Simulation summary

Si2O3Cl2 in P321 was studied in BEEF-vdW, where its theoretical VBM–CBM gap equals 5.54 eV.
Within HSE, Bi₂Mg₃Cl₁₂ in No. 149 is found to have a theoretical VBM–CBM gap of 4.60 eV.
Ge₃S₄F₄ in No. 81 was studied in HSE, where its theoretical VBM–CBM gap equals 3.99 eV.
hafnium nitride iodide (HfNI) in No. 59 was studied in DD-r2SCANH with spin-orbit coupling, where its theoretical VBM–CBM gap equals 3.02 eV.
Within GGA-PBE, PdCu4 in P213 is found to have a theoretical VBM–CBM gap of 0.00 eV.
lithium metagermanate (Li₂GeO₃) in No. 12 was studied in PBE0, where its theoretical VBM–CBM gap equals 7.25 eV. Experiment gives Li2GeO3 (phase not stated) an optical gap of 6.0 eV (approximate value, photoluminescence).
Within r²SCAN, β-BaCu₄S₃ is found to have a theoretical VBM–CBM gap of 0.21 eV.
Tl₂CaO₄ in No. 227 was studied in HSE, where its theoretical VBM–CBM gap equals 2.02 eV.